Computed values

| compound | symmetry | case | method | result |
|---|---|---|---|---|
| corundum (Al₂O₃) | - | gallium atom occupying an aluminum lattice site, uncharged | r2SCAN | on-site spring constant k_min of gallium in the most compliant direction 18.7 eV/Å²; on-site IFC of Ga (intermediate axis) 24.0 eV/Å²; maximum principal value of the onsite force-constant tensor Φ_ii of the gallium atom 24.0 eV/Å² |
| zinc-blende SiC | - | gallium atom occupying a carbon lattice site, defect charge of -1 | PBEsol | isotropic on-site force constant of Ga 22.8 eV/Å² |
| cubic AlSb | - | gallium atom occupying an aluminum lattice site, uncharged | r2SCAN | isotropic on-site force constant of Ga 7.7 eV/Å² |
| zinc-blende GaAs | F-43m | - | HSE06 | isotropic on-site force constant of Ga 10.0 eV/Å² |